Calculated properties

We ran HISS on interstitial Ti in monoclinic HfO2 in P21/c (net spin 0 μB at charge +2 and 1 μB at charge +1) (remark: the spin is unsure; a lower electronic state was found; such values missed their lab check) and found that its vertical emission energy for radiative electron capture at charge state +2 is 0.86 eV and its vertical photoionization energy for electron emission from charge state +1 is 2.65 eV.

We ran r2SCAN meta-GGA on the (Au_Si + Sb_Si) complex in elemental silicon (net magnetization 1 μB (q = +1), 2 μB (q = 0)) (remark: the spin is unsure; such energies were too low in their lab check) and found that its vertical emission energy for radiative electron capture at charge state +1 is 0.54 eV, its vertical photoionization energy for electron emission from charge state 0 is 0.68 eV, its vertical emission energy for radiative hole capture at charge state 0 is 0.09 eV and its vertical photoionisation energy for hole release from charge state +1 is 0.23 eV.